Simulation summary

formula  space group  theory  remark  formation energy [eV atom⁻¹]
MgCdZnS<sub>3</sub>  R3m, rhombohedral  DFT (r2SCAN)  -  -1.14
Ta<sub>2</sub>VCo<sub>2</sub>Cu  C2/m, monoclinic  rVV10  doubtful: it includes the strain energy of another functional's geometry  -0.12
HfNi<sub>6</sub>Sn  P4/mmm, tetragonal  DFT (r2SCAN)  -  -0.31
MgZr<sub>3</sub>C  Pm-3m, cubic  BLYP  doubtful: it includes the strain energy of another functional's geometry  -0.42
SrZn<sub>2</sub>O<sub>3</sub>  Cmmm, orthorhombic  hybrid DFT (HSE06)  -  -1.72
MgCuZnCdSe<sub>4</sub>  I-4, tetragonal  BEEF-vdW  -  -0.62
C<sub>2</sub>H<sub>3</sub>AgClN  P2<sub>1</sub>/m, monoclinic  DFT (r2SCAN)  doubtful: it includes the strain energy of another functional's geometry  -0.10
Sr2AgMg  P4/mmm  DFT (r2SCAN)  -  -0.13
PbSi<sub>2</sub>Ge<sub>2</sub>  Cm, monoclinic  SCAN  doubtful: it includes the strain energy of another functional's geometry  0.20
ordered Hf<sub>0.5</sub>Zr<sub>0.5</sub>AsS  Imm2, orthorhombic  DFT (r2SCAN)  -  -1.40
Pb3SnTe4  P4/mmm  PET-MAD-S 1.6 (machine-learned potential)  -  -0.46
Ga<sub>2</sub>AlN<sub>2</sub>P  Imm2, orthorhombic  PET-MAD-S 1.6 (machine-learned potential)  -  -0.63
Au<sub>2</sub>In<sub>2</sub>SnSb  R3m, rhombohedral  BEEF-vdW  doubtful: it includes the strain energy of another functional's geometry  -0.06
ScZrCu<sub>2</sub>Ga<sub>2</sub>  P-6m2, hexagonal  DFT (r2SCAN)  -  -0.53
Na<sub>2</sub>HOCl  P2<sub>1</sub>/m, monoclinic  DFT-PBEsol  -  -1.56
BaFe2Se4  I4/m  DFT-PBEsol  not the ground state  -0.74
CdBe2STe2  C222  PET-OMAD-S (machine-learned potential)  -  -0.24
PtAuIn  Imma, orthorhombic  DFT (r2SCAN)  -  -0.36
LaGa3  Pmmn  PET-OMAD-S (machine-learned potential)  -  -0.54
Ca<sub>2</sub>ZnAl  Cmcm, orthorhombic  DFT (LDA)  -  -0.26
TaSnSe<sub>2</sub>  P-6m2, hexagonal  rev-vdW-DF2  -  -0.65
W2CSe2  R-3m  rVV10  -  -0.11
HgBeZn₂S₄  No. 160  PET-OMat-S (machine-learned potential)  -  -0.63
Ba3ZnN2O  P4/mmm  MACE-MPA-0+D3(BJ) (machine-learned potential)  -  -1.16